Computed values

Crystal  Symmetry  Functional  Remark  Bulk modulus [GPa]
Hf$_3$N  P6$_3$22, hexagonal  PBEsol  -  163
Al$_5$As$_2$Ga$_2$Sb$_5$  R3m, rhombohedral  Hartree-Fock  -  65
Au$_3$RbTe$_2$  P$\bar{3}$m1, trigonal  optPBE-vdW  doubtful: it relaxed to a cell whose proportions differ from the given one's by over 8%  13
Ba$_2$HfO$_6$Pt  Fm$\bar{3}$m, cubic  PET-OMat-S (machine-learned potential)  -  161
Cd$_4$Mg$_2$Te$_7$Zn  R3m, rhombohedral  PBEsol  -  40
AlNb$_4$  I4/m, tetragonal  PET-MAD-S 1.6 (machine-learned potential)  -  136
Pt3Hg2  P-3m1  SevenNet-l3i5 (machine-learned potential)  -  149
As$_2$BaIr$_2$  I4/mmm, tetragonal  HISS  -  101
LaNO$_2$Sc$_2$  P$\bar{3}$m1, trigonal  PBEsol  -  177
vacancy-ordered double perovskite Cs2ZrBr6  Fm-3m  rev-vdW-DF2  -  14
BaMgPO4F  C2/c  HSE06  -  86
Al5PAs4  I-4m2  rev-vdW-DF2  -  71
NbVPt3Zn  I4/mmm  SevenNet-0 (machine-learned potential)  -  203
CaSe$_2$Sn  P4/mmm, tetragonal  SevenNet-l3i5 (machine-learned potential)  -  44
BeS$_4$Zn$_3$  I$\bar{4}$2m, tetragonal  PBEsol  -  83
SrCaRh2Ge2  P4mm  PBEsol  -  52
Ca$_3$S$_4$Sn  P4/mmm, tetragonal  PET-OMat-S (machine-learned potential)  -  55
AlNb$_2$Ru$_6$Ti$_3$  C2/m, monoclinic  PET-OMat-S (machine-learned potential)  -  212
In$_3$SbSe$_2$  I4/mmm, tetragonal  r2SCAN  -  56
Cd$_2$GeSb$_4$Si  I$\bar{4}$, tetragonal  PBEsol  -  49
AgCuSiTe$_4$Zn  I$\bar{4}$, tetragonal  PBEsol  -  55
AlCo$_4$In$_5$Ni$_2$  I4/mmm, tetragonal  PET-OMat-S (machine-learned potential)  -  124
Cl$_2$LiNa  I$\bar{4}$2d, tetragonal  PBEsol  -  20
Pt$_3$W  P4/mmm, tetragonal  PBEsol  -  298